DFT results

amorphous InZnO_x (In/Zn = 5/1), In atom (bonded to 5 O; 3.89 Å from the defect) at an O vacancy (charge +2; the missing O was bonded to 2 In and 1 Zn; nearest metals Zn at 2.3 Å, In at 2.3 Å, In at 2.5 Å, Zn at 3.0 Å and Zn at 3.1 Å) | r2SCAN (remark: such values missed their lab check, which had only other elements; a learned potential made the glass) | C_Q(¹¹⁵In): 270 MHz | asymmetry parameter η of the electric field gradient tensor: 0.40
amorphous InZnO_x (In/Zn = 1/2), In atom (bonded to 5 O; 2.93 Å from the defect) at an O vacancy (charge 0; the missing O was bonded to 1 In and 3 Zn; nearest metals Zn at 1.5 Å, Zn at 1.7 Å, Zn at 1.8 Å, In at 2.8 Å and In at 2.9 Å) | LAK on r2SCAN geometries (remark: such values missed their lab check, which had only other elements; a learned potential made the glass) | C_Q(¹¹⁵In): 139 MHz
amorphous InZnO_x (In/Zn = 2/1), In atom (bonded to 6 O; 3.66 Å from the defect) at interstitial H (charge -1; as H on metal; nearest metals Zn at 1.6 Å, Zn at 2.2 Å, Zn at 2.7 Å, In at 2.8 Å and Zn at 3.0 Å) | HSE06 on r2SCAN geometries (remark: such values missed their lab check, which had only other elements; a learned potential made the glass; usually not the lowest form at this charge; includes a lasting rearrangement of the glass) | C_Q(¹¹⁵In): 169 MHz
amorphous InZnO_x (In/Zn = 1/1), In atom (bonded to 5 O; to 6 O without the defect; 2.68 Å from the defect) at an O vacancy (charge +2; the missing O was bonded to 3 In and 1 Zn; nearest metals Zn at 1.8 Å, In at 2.5 Å, In at 2.7 Å, In at 2.7 Å and Zn at 3.0 Å) | r2SCAN (remark: such values missed their lab check, which had only other elements; a learned potential made the glass; includes a lasting rearrangement of the glass) | C_Q(¹¹⁵In): -190 MHz | asymmetry parameter η of the electric field gradient tensor: 0.75
amorphous oxide with a metal composition of In:Ga:Zn = 4:1:1, In atom (bonded to 6 O at 2.07 to 2.48 Å), undefected host, quenched structure no. 5 | LAK on r2SCAN geometries (remark: such values missed their lab check, which had only other elements; a learned potential made the glass) | C_Q(¹¹⁵In): -158 MHz
amorphous InZnO_x (In/Zn = 1/5), In atom (bonded to 4 O; to 5 O without the defect; 2.35 Å from the defect) at an O vacancy (charge +2; the missing O was bonded to 3 In and 1 Zn; nearest metals In at 2.3 Å, In at 2.4 Å, In at 2.7 Å, Zn at 2.8 Å and Zn at 3.2 Å) | HSE06 on r2SCAN geometries (remark: such values missed their lab check, which had only other elements; a learned potential made the glass) | C_Q(¹¹⁵In): -195 MHz
amorphous In-Ga oxide (In:Ga = 1:1), In atom (bonded to 6 O; 2.49 Å from the defect) at interstitial H (charge -1; as a hydroxyl; nearest metals In at 2.5 Å, In at 2.5 Å, In at 2.6 Å, In at 2.8 Å and Ga at 3.0 Å) | LAK on r2SCAN geometries (remark: such values missed their lab check, which had only other elements; a learned potential made the glass; metals trap two of the electrons, and in HSE06 such forms are almost never as stable as charge +1; includes a lasting rearrangement of the glass) | C_Q(¹¹⁵In): -228 MHz
non-crystalline In2O3, In atom (neighbours O at 2.07, 2.18, 2.18, 2.29 and 2.31 Å; H at 1.91 Å; nearest metal In at 3.16 Å; 1.91 Å from the defect) at an O vacancy holding two H (charge 0; as two H on metals; the missing O was bonded to 4 In; nearest metals In at 2.1 Å, In at 2.2 Å, In at 2.4 Å, In at 2.9 Å and In at 3.9 Å) | HSE06 on r2SCAN geometries (remark: such values missed their lab check, which had only other elements; a learned potential made the glass) | C_Q(¹¹⁵In): -237 MHz | asymmetry parameter η of the electric field gradient tensor: 0.88
amorphous oxide with a metal composition of In:Ga:Zn = 3:1:1, In atom (with a share of the trapped electrons; neighbours O at 2.08, 2.14, 2.23 and 2.28 Å; nearest metal In at 2.76 Å; 2.11 Å from the defect) at an O vacancy with one H 3.6 Å away (charge -1; as H on metal; the missing O was bonded to 2 In and 1 Zn; the metals nearest to the vacant site are In at 1.6 Å, In at 2.1 Å, In at 2.2 Å, Zn at 2.6 Å and Zn at 3.1 Å) | r2SCAN (remark: such values missed their lab check, which had only other elements; a learned potential made the glass; it may ionize in a larger cell; metals trap two of the electrons, and in HSE06 such forms are almost never as stable as charge +1) | C_Q(¹¹⁵In): -241 MHz | asymmetry parameter η of the electric field gradient tensor: 0.07
amorphous InGaO_x (In/Ga = 3/1), In atom (bonded to 5 O; to 6 O without the defect; 2.34 Å from the defect) at an O vacancy (charge +2; the missing O was bonded to 2 In and 2 Ga; nearest metals Ga at 2.2 Å, Ga at 2.3 Å, In at 2.3 Å, In at 2.4 Å and Ga at 3.6 Å) | r2SCAN (remark: such values missed their lab check, which had only other elements; a learned potential made the glass) | C_Q(¹¹⁵In): 192 MHz | asymmetry parameter η of the electric field gradient tensor: 0.46
amorphous oxide with a metal composition of In:Ga:Zn = 2:1:3, In atom (with a share of the trapped electrons; neighbours O at 2.20, 2.23, 2.26 and 2.45 Å; nearest metal Zn at 2.65 Å; 3.23 Å from the defect) at interstitial H (charge -1; as a hydroxyl; nearest metals Zn at 2.5 Å, Zn at 2.6 Å, In at 2.8 Å, Ga at 3.0 Å and In at 3.2 Å) | HSE06 on r2SCAN geometries (remark: such values missed their lab check, which had only other elements; a learned potential made the glass; it may ionize in a larger cell; metals trap two of the electrons, and in HSE06 such forms are almost never as stable as charge +1; includes a lasting rearrangement of the glass) | C_Q(¹¹⁵In): -321 MHz | asymmetry parameter η of the electric field gradient tensor: 0.40
amorphous In-Ga-Zn oxide (In:Ga:Zn = 5:1:3), In atom (with a share of the trapped electrons; neighbours O at 2.16, 2.20, 2.28 and 2.30 Å; nearest metal Zn at 2.80 Å; 1.94 Å from the defect) at an O vacancy (charge 0; the missing O was bonded to 2 In and 2 Zn; nearest metals Zn at 1.5 Å, In at 1.9 Å, In at 2.0 Å, Zn at 2.9 Å and Zn at 3.5 Å) | HSE06 on r2SCAN geometries (remark: such values missed their lab check, which had only other elements; a learned potential made the glass; the structure isn't a minimum in HSE06) | C_Q(¹¹⁵In): -218 MHz | asymmetry parameter η of the electric field gradient tensor: 0.64